| compound | space group | system | theory | result | measured |
|---|---|---|---|---|---|
| AgTaO3 | R-3c | - | HSE06 | calculated smallest direct gap 3.57 eV; mass per unit volume 9.20 g/cm^3 | AgTaO3 (perovskite type): density = 9.244 g/cm³ (X-ray cell volume) |
| Ba4Fe4O9F2 | P2 | - | r²SCAN | formation enthalpy -2.51 eV/atom | - |
| Cs2Na(BF4)F2 | Amm2 | - | r²SCAN | average volume per atom 17.3 Å³/atom | - |
| PdPtF6 | R-3 | temperature: 1200 | PET-OMat, by classical dynamics at 300 K | linear expansion coefficient α at 300 K from uMLIP molecular dynamics 25.5 ppm/K | - |